DFT results

BaGe$_{2}$Pd$_{2}$ (I4/mmm, No. 139) | PBEsol | density: 7.77 g cm⁻³ | ΔE vs. competing phases: 18 meV atom⁻¹ | D(E$_{F}$): 0.65 per eV per atom
Hf$_{4}$In$_{3}$Li$_{3}$Ni$_{4}$Sn (R3m, No. 160) | HSE06 | formation enthalpy: -0.46 eV atom⁻¹
pyrochlore yttrium zirconate | an optimally tuned hybrid with spin-orbit coupling | calculated E$_{g}$: 5.11 eV
rutile germanium dioxide (P4$_{2}$/mnm, No. 136) | HSE06 | calculated minimum direct band gap: 3.82 eV | density: 6.25 g cm⁻³ | ΔE vs. competing phases: -457 meV atom⁻¹ [lab value: optical gap = 5.35 eV (rutile, direct-allowed transition), density = 6.239 g/cm³ (tetragonal, 298 K)]